Simulation summary

When the TiO₂-terminated (001) surface of tetragonal SrTiO₃, bare before adsorbing 5.0 HBr per nm² (1.21 nm² cell) is calculated with r²SCAN+rVV10 (remark: a rebuilt layer, which a real surface needn't reach), the VBM of the upper half of the slab vs. vacuum is -7.58 eV and the local LUMO energy in the slab's upper half (vacuum level as zero) is -5.28 eV. We ran r²SCAN+rVV10 on HBr/GaN(101̄0) (9.1 molecules nm⁻² adsorbed on the clean surface) (0.99 nm² cell) (remark: a rebuilt layer, which a real surface needn't reach) and found that its VBM of the upper half of the slab vs. vacuum is -7.08 eV and its local LUMO energy in the slab's upper half (vacuum level as zero) is -4.31 eV.